HSE06-D3(BJ)//r²SCAN+rVV10 with a ωB97M-V cluster correction predicts that the etch step (*O)2GeF2 + HF(g) + H2O(g) → (*O)GeF3 + *OH + H2O(g) (HF breaking the Ge-O back bond, with H2O as the proton's relay; once the site has reacted with 1 HF; Ge in place of the reacting Si atom) on α-cristobalite SiO2(101) slab terminated by 4.9 single Si–OH groups per nm² of surface (in-plane cell area of 1.63 nm²) (remark: not checked against measurements) has a combined adsorption energy E_ads of both molecules in the pre-reaction complex (negative if favourable) of -1.36 eV, a net energy change from isolated reactants to isolated products of -0.20 eV, an energy of the adsorbed products relative to the separated reactants of -0.79 eV and an E_des of the gaseous product of 0.58 eV.
PBEsol on HSE06 geometries predicts that the Y_Hf–Lu_Hf center in monoclinic hafnia (charge -1, spin 1/2, about C1 symmetry, nucleus: Hf with 7 O at 2.04 to 2.26 Å, 3.91 Å from the atom with the most spin) (remark: this charge is never the stable one; the isotropic part lacks core polarization) has an isotropic hyperfine coupling constant of ¹⁷⁷Hf of -3.73 MHz and a ¹⁷⁷Hf anisotropic hyperfine parameter b (A∥ = a + 2b) of -0.07 MHz.